Calculated properties

[DFT-LDA] Li₂MgSiSe₄ (space group I-42m, #121): formation energy per atom = -0.96 eV per atom